Q: What does hybrid DFT (HSE06) give for rubidium barium indium arsenide (RbBaInAs2) (Cmc2_1)?
A: The magnetic moment is 0.00 Bohr magnetons per atom.

Task: estimate the rev-vdW-DF2 result for sulfuryl dichloride (Fdd2).
Answer: magnetic moment 0.00 Bohr magnetons per atom

Task: estimate the r²SCAN+rVV10, from the Fermi surface result for praseodymium niobium antimonide (Pr3NbSb5) (P6_3/mcm).
Answer: average plasma frequency 2.89 eV

Q: What does a fit to the RPA's screening (on r²SCAN's bands) give for cesium magnesium antimonide (CsMgSb) (P6_3/mmc)?
A: The reciprocal screening length is 1.04 Å⁻¹.